Calculated properties

When orthorhombic Al3Fe3Mn2 (Immm) is calculated with HISS, the electronic density of states near the Fermi level (within about 0.4 eV) is 0.364 states/eV per atom.